Simulation summary

Task: estimate the DFT-PBEsol result for the Mg-Sn compound Mg2Sn5 in P4/mbm (remark: doubtful).
Answer: average DOS within approximately ±0.4 eV of the Fermi level 0.462 states/eV per atom